{"formula": "MoNb₄Te₄", "sg": "I4/m", "xc": "r²SCAN", "density [g/cm³]": 7.56, "energy above competing phases [meV/atom]": 12, "cohesive energy [eV/atom]": 4.95}
{"formula": "Ti₂CO", "sg": "P4/mmm", "xc": "r²SCAN", "net moment [μB/atom]": 0.00}